Computed values

r2SCAN meta-GGA run on CuAl2O4 spinel(110) surface, terminated by CuAlO2 over O and, on the other side, terminated by O over Al finished: mean surface energy γ = 1.82 J/m^2, average isotropic surface stress (positive = tensile) = 0.5 N/m